First-principles data

crystal  system  theory  remark  result
the Σ3 (11-1)/(-1-15)[1-10] asymmetric tilt grain boundary in rock-salt TiN  -  RPBE  not checked against measurements; a lower structure may exist  separation work 1.93 J m⁻²
polar o-HfO2 with 6.25% of the cations replaced by In and 1.56% of the O sites left vacant as compensation  (001) film at +2% biaxial strain, one quasi-random Hf30In2O63 cell  r²SCAN+rVV10  -  average Bader charge of In 1.99 e; average Bader charge of Hf 2.73 e; average Bader charge of O -1.36 e
an adlayer of RuCp on Ru(10-11)  1.59 nm² cell  RPBE//rev-vdW-DF2  not checked against measurements  ΔE_f per adsorbate at 0.6 nm^-2 vs. Ru(s), CH4(g), H2(g), mean 5.52 eV; ΔE_f per adsorbate at 1.3 nm^-2 vs. Ru(s), CH4(g), H2(g), mean 5.59 eV; ΔE_f per adsorbate at 1.9 nm^-2 vs. Ru(s), CH4(g), H2(g), mean 5.65 eV; ΔE_f per adsorbate at 2.5 nm^-2 vs. Ru(s), CH4(g), H2(g), mean 5.79 eV; ΔE_f per adsorbate at 3.2 nm^-2 vs. Ru(s), CH4(g), H2(g), mean 6.08 eV; ΔE_f per adsorbate at 3.8 nm^-2 vs. Ru(s), CH4(g), H2(g), mean 6.28 eV
bilayer of H-WSTe (S-W-Te from the bottom) on WSe2 midway between AbA BcB and AbA CaC stacking  sites lettered from the bottom, anions in capitals, strained to a common lattice  HSE06-D3(BJ) on r²SCAN+rVV10 geometries  not checked against measurements; sensitive to the layer spacing, which this method didn't relax  E − E(AbA BcB) 34.98 meV per unit cell